* O-deficient site (V_O) with added S close to the a-HfO₂/a-In₃GaZn₂O₈ interface, in the amorphous In₃GaZn₂O₈, 0.5 Å away from interface 1: HSE06 (remark: one site in one model; shallow levels aren't counted; includes a wider rearrangement of the stack; a more oxidized form may be more stable; a charge that is stable in HSE06 wasn't tried in r2SCAN) preferred charge state for a Fermi level at the valence band top of amorphous In₃GaZn₂O₈ 6 e